Within DFT-HSE06, O-site N with added H close to the a-HfO$_2$/a-InGa$_3$Zn$_2$O$_8$ interface (within non-crystalline InGa$_3$Zn$_2$O$_8$, 2.3 Å from interface no. 1) (remark: one site in one model; includes a wider rearrangement of the stack; its depth differs with its charge; the passivant doesn't stay bonded at the defect; not checked against measurements) is found to have a H binding energy at fixed charge state q = +5 (free-atom reference, positive = bound) of 4.30 eV, a H binding energy at fixed charge state q = +4 (free-atom reference, positive = bound) of 2.97 eV, an energy required to remove the H atom to a free atom, with the Fermi level at the VBM of amorphous InGa$_3$Zn$_2$O$_8$ of 5.19 eV and a detachment energy of hydrogen as a free atom when the Fermi level lies at midgap of amorphous InGa$_3$Zn$_2$O$_8$ of 3.87 eV.

Within rev-vdW-DF2, CCHCHCHC adsorbed on Al/Cu-terminated θ-CuAl$_2$(101) is found to have a minimum adsorbate–surface C–Al distance of 1.97 Å, a minimum adsorbate–surface C–Cu distance of 2.10 Å, a longest C–C bond in the adsorbed species of 1.48 Å and a C-H bond length of the adsorbed species of 1.10 Å.

a near-interface P vacancy, Al$_2$O$_3$ on In-terminated (001) InP (7.9 Å into the InP from interface 2, the lower cation-terminated (001) face of InP against Al2O3, at a site bonded to 4 In) was studied in DFT-HSE06 (remark: one site in one model; this method missed its lab check), where its isotropic part of the 115In hyperfine tensor at the atom with the largest spin, charge state +2 equals 795.2 MHz.

Within HSE06 on r²SCAN+rVV10 geometries, layered hexagonal (held flat) AlN with Mg on 8.33% of the cation sites and Ti on 8.33% of the cation sites (clamped to the wurtzite phase's (0001) plane at +1% biaxial strain, one quasi-random Al40Mg4Ti4N48 cell) (remark: this method missed its lab check) is found to have a calculated band gap (counting any defect levels) of 2.2 eV.

Within r²SCAN molecular dynamics, the Si recoil in disilicon dinitride oxide (sinoite structure, axes c < b < a, bonded to 3 N and 1 O, 200-atom cell at 0 K, recoil about 3° off the reverse of one of its bond directions (away from that neighbour), 68° from pointing at a bonded neighbour, 81° from c, passing 1.6 Å from the N atom 0.7 Å ahead) (remark: this method missed its lab check in oxides; from the kinematics of one head-on collision with a free atom) is found to have a minimum hydrogen ion kinetic energy to reach the recoil threshold for any stable defect of 306 eV, a minimum helium ion kinetic energy to reach the recoil threshold for any stable defect of 93.9 eV, a minimum boron ion kinetic energy to reach the recoil threshold for any stable defect of 51.1 eV, a minimum fluorine ion kinetic energy to reach the recoil threshold for any stable defect of 42.6 eV, a minimum argon ion kinetic energy to reach the recoil threshold for any stable defect of 42.3 eV and a minimum arsenic ion kinetic energy to reach the recoil threshold for any stable defect of 51.7 eV.

Within RPBE//rev-vdW-DF2, the reaction Rh(acac)(cod)* → Rh(cyclo[CCH2CH2CHCHCH2CH2CH])(acac)* + H* on Rh(211) precovered with 5.6 CH3 per nm² (1.78 nm² cell, acac: acetylacetonate, cod: 1,5-cyclooctadiene) (remark: the reactant is unbound in this method, so this means little) is found to have a forward barrier E$_a$,fwd, referenced to the adsorbed reactant of 0.11 eV.

Within RPBE ΔSCF on r²SCAN+rVV10 geometries, a surface W atom (bonded to 10 W, and to 2 C of the adsorbate; level with the adsorbate-free surface's top heavy atom) beside the adsorbed product of the step W(CO)5* → W(CO)4* + CO* (earlier: W(CO)6 dissociates at its bond to CO) on pristine tungsten (110) substrate (θ = 0.88 nm⁻²) (remark: its lab check passed, but had no case like this; the product may have lower forms) is found to have a W 4f7/2 binding energy (referenced to the Fermi level, calibrated to one measured line) of 31.08 eV and a W 4f7/2 CLS relative to the substrate component of -0.32 eV.

A C atom (bonded to H, O and C, and to O of the surface) of intact adsorbed MeCHO on hydroxylated monoclinic ZrO2(-111), with 4.5 bridging OH per nm² (coverage 0.75 per nm²) was studied in HSE06 ΔSCF on r²SCAN+rVV10 geometries (remark: its lab check passed, but had no case like this; a bond of the surface opens), where its binding energy E$_b$ of the carbon 1s level with respect to the vacuum level of the surface without adsorbates (calibrated to one measured line) equals 292.62 eV.